First-principles data

r2SCAN meta-GGA gives Sr2NiNbO6 (I4/m) a B0 of 166 GPa.
r2SCAN+rVV10 predicts that PrNbO4 (22-1) grown on AlAs (111)B, coincidence cell 2 has a W_sep of 1.38 J/m^2, a minimum atom–atom distance between film and substrate of 1.75 Å and a dipole-induced potential shift at the interface of -1.18 eV.
r2SCAN+rVV10 gives TiN (100) grown on P (010) (remark: this method failed a lab check: work of separation) a W_sep of 0.772 J/m^2.
r2SCAN+rVV10 with HSE06 band edges predicts that the 2D heterostructure Mo0.5W0.5S2/WSSe has a conduction band discontinuity ΔEc (positive if higher in Mo0.5W0.5S2) of -0.649 eV.
r2SCAN+rVV10 with HSE06 band edges predicts that AlInP2 (001) [zincblende (100)] deposited on Sr2Sn (001) has a valence band discontinuity ΔEv (positive if higher in AlInP2) of -0.779 eV and a conduction band discontinuity ΔEc (positive if higher in AlInP2) of 0.880 eV.
r2SCAN+rVV10 with HSE06 band edges gives an Ac (111)/RbLuSe2 (0001) stack (remark: this method failed a lab check: a barrier's change between two metals on one substrate) an electron injection barrier of 2.58 eV and a hole injection barrier of 0.0722 eV.
a dielectric-dependent hybrid + spin-orbit coupling predicts that the Ba0.5Pb0.5HfO3/PbSnO3 heterojunction on a (001) Ba0.5Pb0.5HfO3 substrate (remark: this method failed a lab check: barrier for electrons) has a conduction band discontinuity ΔEc (positive if higher in PbSnO3) of -1.51 eV.
r2SCAN+rVV10 gives the 2D heterostructure PtSTe/WTeS an interfacial binding energy (Eb) of 16.4 meV Å⁻², an interlayer separation of 3.64 Å and an interface dipole (ID) of -0.159 eV.
r2SCAN+rVV10 gives Nb(110) on Sr2TiO4(001) (K2NiF4 structure) (remark: this method failed a lab check: a work of adhesion's change between two substrates) a W_sep of 1.37 J/m^2, a Wad (capped at 2γ_metal) of 1.37 J/m^2 and a wetting angle of 117 °.
r2SCAN+rVV10 with HSE06 band edges predicts that BeS (110) deposited on ZrOS (100), coincidence cell 2 has a valence band discontinuity ΔEv (positive if higher in BeS) of -0.0796 eV and a conduction band discontinuity ΔEc (positive if higher in BeS) of 0.517 eV.
r2SCAN+rVV10 predicts that cubic C (110) grown on KCl (110), coincidence cell 2 has a minimum atom–atom distance between film and substrate of 3.10 Å.
r2SCAN+rVV10 predicts that CaF2 (110) grown on Bi2Te2S (0001), coincidence cell 2 has a W_sep of 0.263 J/m^2, a minimum atom–atom distance between film and substrate of 3.29 Å and a dipole-induced potential shift at the interface of 0.145 eV.
r2SCAN+rVV10 gives Rh (111) grown on HoTl (111) a W_sep of 3.79 J/m^2, a minimum atom–atom distance between film and substrate of 2.60 Å and a work function of Rh minus that of HoTl of 2.29 eV.
r2SCAN+rVV10 predicts that PdTe (10-10) grown on cubic TaN (100) has a W_sep of 1.28 J/m^2, a minimum atom–atom distance between film and substrate of 2.75 Å and a work function of PdTe minus that of TaN of 1.79 eV.
r2SCAN+rVV10 with HSE06 band edges gives KI (110) deposited on CuGaTe2 (110) a valence band discontinuity ΔEv (positive if higher in KI) of -1.94 eV and a conduction band discontinuity ΔEc (positive if higher in KI) of 1.58 eV.
r2SCAN+rVV10 with HSE06 band edges predicts that the ZrC (100)/ML GaSe junction (remark: this method failed a lab check: a barrier's change between two contacts, against spectra) has an electron injection barrier of 0.490 eV and a hole injection barrier of 2.50 eV.